OSc3Tl (No. 221) | r²SCAN+rVV10 | volume: 17.3 Å³/atom